* LaH2Cl [R-3m], sheet, 2 layers: HSE06+D3 IP 6.61 eV
* ZrI2, Br substituting for I (site 1 of 2) in a sheet, 1 in 24: HSE IP 4.49 eV
* orthorhombic BrClPb (110) [Pnma], t_film = 5.9 Å: HSEsol IP 7.37 eV
* SrAuSbTe3 [P21/m], (010) surface, 8.8 Å film: HSE12 IP 5.09 eV
* cubic BiLaNi (110) [F-43m], t_film = 11.7 Å: r²SCAN IP 3.43 eV
* K2Hg2AsSb [P3m1], (11-20) surface, 7.0 Å film: r2SCAN+D4 IP 4.00 eV
* orthorhombic MoO3Y (100) [Pnma], t_film = 8.8 Å: r²SCAN (remark: not the ground state) IP 3.43 eV
* monoclinic In2O7Ti2 (110) [C2/m], t_film = 10.4 Å: GGA-PBEsol IP 7.11 eV
* rhombohedral Bi2Po3 [R-3m], sheet, 3-layer-thick film: PBEsol+D3 IP 4.67 eV
* orthorhombic InN2Sc (100) [Pmma], t_film = 11.3 Å: SCAN+rVV10 IP 3.99 eV
* Mg2ZnN2 [C2/m], (100) surface, 18.5 Å film: HSE IP 4.95 eV
* rhombohedral I2RbTl (10-10) [R-3m], t_film = 8.7 Å: N12-SX IP 5.44 eV
* monoclinic Ga3In3S2Te4 [Cm], sheet, 2-layer-thick film: DFT-LDA IP 5.33 eV
* triclinic Bi3S4Sb3Te5 [P1], sheet, 2-layer-thick film: HSE06+D3 (remark: doubtful) IP 4.90 eV
* monoclinic Cs2HPbSb (010) [P21/m], t_film = 11.6 Å: rMS-RPBEl IP 2.42 eV
* monoclinic GeS4Se4Sn3 [Pm], sheet, layer count 1: HSEsol IP 6.49 eV
* monoclinic Mo3S10Ti2 [Cm], sheet, layer count 1: HSE06+D3(BJ) IP 6.33 eV
* tetragonal As5Ga4In (100) [I-4m2], t_film = 8.1 Å: r2SCAN+rVV10 IP 5.11 eV
* monoclinic AgBi2ClSe3 (010) [P21/m], t_film = 4.1 Å: DFT-LDA IP 5.62 eV
* fergusonite O4TaY (110) [C2/c], t_film = 14.2 Å: OFR2 IP 5.15 eV
* tetragonal Al3Ga2N5 (001) [I4/mmm], t_film = 10.3 Å: optPBE-vdW IP 5.11 eV
* orthorhombic Ag2SeSiTe2 (010) [Cmc21], t_film = 3.7 Å: HSE IP 5.77 eV
* trigonal Be2LiNaP2 (11-20) [P-3m1], t_film = 9.1 Å: PBEsol+D3(BJ) IP 4.62 eV
* Mo2SSe2Te, neutral Se vacancy (site 1 of 2) in a sheet, 36-atom cell: HISS (remark: doubtful) IP 5.13 eV